Calculated properties

Compound; Space group; Method; Calculated band gap [eV]
monoclinic Ge2CdO2I2; C2/m; vdW-DF3-opt2; 1.7
rhombohedral ordered Rb1.5KLi0.5As; R-3m; DD-RSH-CAM; 1.5